At the DFT (r2SCAN) level, Ga-site Cu in GaP (charge state -2) shows an off-center displacement of Cu of 0.00 Å.
According to DFT (r2SCAN), C-site Cu in 4H-SiC (4H, C(k) site, neutral charge state, 3 unpaired electrons) has an off-center displacement of Cu of 0.02 Å.